We ran PET-OMat-S (machine-learned potential) on orthorhombic CuMnSc2Si4 in Amm2 (remark: without LO-TO splitting) and found that its highest Γ-point phonon frequency is 454 cm-1.